Calculated properties

Compound & Symmetry & System & Theory & Remark & Result \\
\hline
overall reaction Mo(CH$_2$CHCH$_2$)$_4$(g) + 6 HCHO(g) → Mo(s) + 6 C$_2$H$_2$(g) + 6 CO(g) + 10 H$_2$(g) & - & - & optB88-vdW//rev-vdW-DF2 & this method missed its lab check, putting depositions too far uphill & ΔE$_{elec}$ of reaction 15.55 eV; thermodynamic driving force as ΔG of reaction at 200 °C, each gas at 1 bar 2.95 eV; thermodynamic driving force as ΔG of reaction at 300 °C, each gas at 1 bar 0.82 eV; thermodynamic driving force as ΔG of reaction at 400 °C, each gas at 1 bar -1.34 eV \\
monoclinic HfO2 & P21/c & interstitial F next to interstitial F, charge -2, atom: F with 3 Hf at 2.14 to 2.47 Å and 6 O at 2.25 to 2.60 Å, part of the defect & HSE06 ΔSCF on r²SCAN geometries & such values missed their lab check, which had only other elements & F 1s BE shift referenced to the fluorine-on-oxygen defect with charge +1 -2.32 eV \\
gas-phase reaction GeI4 + NH3 → GeI3(NH2) + HI & - & - & r²SCAN-D4//PBE0-D3(BJ) & not checked against measurements & 298 K reaction enthalpy 60.7 kJ/mol \\
Mn single atom on pristine 1H-phase MoSe$_2$ monolayer, free-standing & - & - & r²SCAN+rVV10 & this method missed its lab check & maximum binding energy over all sites, relative to the free atom (positive = bound) 0.88 eV; energy at the top of the pass-through barrier, relative to the atom far from the sheet 0.06 eV; energy of the Mn atom at its global minimum site, bulk Mn as reference 2.57 eV; energy change on moving one Mn atom from the bulk to the transition state for crossing the sheet 3.51 eV \\
free-standing (001) slab of polar orthorhombic (Pca21) Hf$_{0.5}$Zr$_{0.5}$O$_2$ with 8 cation layers & - & polarization along the c axis, alternating Hf/Zr layers, per 26 Å² surface cell: 2 adsorbed H$_2$O per side, 1 H⁺ moved from the positive to the negative side & r²SCAN+rVV10 & not checked against measurements & average bond length of OH coordinated to 2 cations on the negatively polarized surface 2.19 Å; average QTAIM charge of OH with 2 cation neighbors at the surface with negative polarization charge -0.69 e; avg. H$_2$O–cation bond length (H$_2$O bound to 1 cation, negative polar face) 2.28 Å; ⟨q$_{Bader}$⟩ for H$_2$O coordinated by 1 cation on the negative polar face -0.02 e \\
4H-SiC(0001), with one H on each top Si atom & - & Mo(CO)6 adsorbed, 0.98 nm² cell & transition-state theory on optB88-vdW//r²SCAN+rVV10 & not checked against measurements; on the hexagonally stacked one of this polytype's two terraces & log10 of the first-order rate constant for molecular desorption in s⁻¹ at 150 °C 12.9 \\
solution equilibrium [Ru(H$_2$O)$_6$]^3+ + C$_2$H$_3$O$_3$^- <=> [Ru(C$_2$H$_3$O$_3$)(H$_2$O)$_4$]^2+ + 2 H$_2$O with water as the solvent & - & ligand, in any protonation state: glycolate & r²SCAN-D4/SMD//B3LYP-D4 with no outer waters & the same calculation in ωB97M-V/SMD missed its lab check; the method's mean absolute error on like measurements is 8.8 log units & log10 of the complex formation constant at 25 °C 14.9 \\
reaction Ni(acac)2* → Ni(acac)* + acac* on Al/Ni-terminated NiAl(110) precovered with 12.2 Al per nm² & - & 1.64 nm² cell, acac: acetylacetonate & harmonic transition-state theory on RPBE//rev-vdW-DF2 & an adsorbed state may be short-lived; the barrier may be far too high, as the path may not begin at the reactant's lowest pose; the saddle has no imaginary mode on a rigid slab; the saddle is mainly another motion than the bond's breaking; may be too fast, as any rise to the separated fragments isn't counted & log10 of the forward rate constant in s⁻¹ at 200 °C 13.0; log10 of the forward rate constant in s⁻¹ at 300 °C 13.1; log10 of the forward rate constant in s⁻¹ at 400 °C 13.1 \\